LuScNb2O8 in Cm / PBEsol / static relative permittivity: 25.8